{"compound": "2H-WSSe", "space_group": "P63mc", "method": "PBE+D3(BJ)", "electron band mass [m_0]": 0.47}
{"compound": "soda niter (sodium nitrate)", "system": "shear strain of +2.25% between the [0001] and [11-20] directions", "method": "DFT-LDA", "electron band mass [m_0]": 2.27}
{"compound": "ScAlO3 (scandium aluminate)", "space_group": "R3, No. 146", "method": "DFT (PBE)", "remark": "doubtful", "electron band mass [m_0]": 2.34}
{"compound": "HgCdPBr", "space_group": "Pmm2, No. 25", "method": "vdW-DF-cx", "electron band mass [m_0]": 0.13}
{"compound": "PbSrCs2Cl6", "space_group": "P4/mmm, No. 123", "method": "PBEsol+D3", "electron band mass [m_0]": 0.30}
{"compound": "Pb3Ti2SnO9", "space_group": "Pm", "method": "DFT (PBE)", "electron band mass [m_0]": 1.50}
{"compound": "GeBiSbTe4", "system": "two-dimensional (2D) nanosheet", "method": "WC", "electron band mass [m_0]": 0.09}
{"compound": "AlInN2", "space_group": "P3m1, No. 156", "system": "uniaxially strained by +0.75% along [1-100]", "method": "PBE+D3(BJ)", "electron band mass [m_0]": 0.15}